the protolytic ligand substitution of GaF3(g) with CH3CH(CH3)OH(g) that produces Ga(CH3CH(CH3)O)F2(g) and releases HF(g) was studied in PBE0-D3(BJ)//ωB97X-D3(BJ), where its reaction enthalpy at 298 K equals 10.2 kJ/mol.